DFT results

## monoclinic InFe2Sb (100) (#4), 10.0 Å film
PBEsol results
remark: doubtful
γ_surf: 0.6 J/m²

## orthorhombic Co2C (001) (#58), 4.2 Å film
MACE-MPA-0 (machine-learned potential) results
γ_surf: 2.4 J/m²

## rhombohedral Ga2NP (11-20) (#160), 5.3 Å film
SevenNet-l3i5 (machine-learned potential) results
γ_surf: 0.5 J/m²

## TiMoC (P3m1), (11-20) surface, 4.5 Å film
LDA results
remark: doubtful: it includes the strain energy of another functional's geometry
γ_surf: 3.4 J/m²